## LiPb(11-20) grown on Pd₁₆S₇(110)
r2SCAN+rVV10 results
d_min (film–substrate): 2.30 Å

## AlC₅Hf₄Ta₂ in No. 194
r2SCAN results
G: 175 GPa
E-modulus: 416 GPa

## In₀.₇₅Ga₀.₂₅As/GaAs₀.₄₃₇₅Sb₀.₅₆₂₅ grown on AlAs₀.₂₅Sb₀.₇₅(001)
HSE06 + SOC results
band offset CBM(second layer) − CBM(first layer): 0.498 eV
band offset VBM(first layer) − VBM(second layer): -0.417 eV
calculated bandgap of the first layer: 0.319 eV
calculated bandgap of the second layer: 0.400 eV

## CdI2 on SnS2
r2SCAN+rVV10 with HSE06 band edges results
remark: this method failed a lab check: barrier for holes
band offset VBM(bottom layer) − VBM(top layer): -0.708 eV